Zr2SnS4Te2 in Cm, #8 | HSE | electronic density of states near the Fermi level (within about 0.2 eV) 0.165 states/eV per atom
NbO2 in Pa-3 | r²SCAN | electronic density of states near the Fermi level (within about 0.4 eV) 0.800 states/eV per atom